DFT results

* orthorhombic AlCs2NaSb2 in Ibam, #72: r2SCAN ΔHf -0.64 eV atom⁻¹
* orthorhombic LaNiSn in Pnma, #62: r2SCAN density ρ 7.81 g/cm^3, decomposition energy (negative if stable) 3 meV per atom, cohesive energy (E_coh) 4.60 eV atom⁻¹, total density of states (TDOS) at EF 0.68 per eV per atom
* orthorhombic PbS in Cmcm, #63: HSE06 calculated minimum direct band gap 1.68 eV, calculated Eg (with SOC) 1.29 eV [measured: PbS (phase not stated): band gap 0.41 eV (bulk crystal); PbS (rocksalt, Fm-3m): smallest direct gap 0.41 eV (300 K)]
* rhombohedral HfNaTe3Zr in R3m, #160: PBEsol ΔHf -0.88 eV atom⁻¹
* cubic InLi2Sn in F-43m, #216: r2SCAN density ρ 4.71 g/cm^3, decomposition energy (negative if stable) 153 meV per atom, cohesive energy (E_coh) 2.42 eV atom⁻¹, total density of states (TDOS) at EF 0.62 per eV per atom
* tetragonal CdPbYb2 in P4/mmm, #123: r2SCAN density ρ 10.14 g/cm^3, decomposition energy (negative if stable) 20 meV per atom, cohesive energy (E_coh) 2.55 eV atom⁻¹, total density of states (TDOS) at EF 0.53 per eV per atom
* cubic Cl6GeK2Mg in Fm-3m, #225: r²SCAN+rVV10 ΔHf -1.85 eV atom⁻¹
* rhombohedral CrCsTe2 in R-3m, #166: r2SCAN m*_DOS,e 3.24 m₀, lightest principal electron mass 0.52 m₀, largest principal value of the conduction-band effective mass tensor 36.31 m₀, CB to CB+1 separation ΔE at the CBM k-point 0.83 eV, hole DOS mass 1.84 m₀, hole effective mass in the lightest direction 0.60 m₀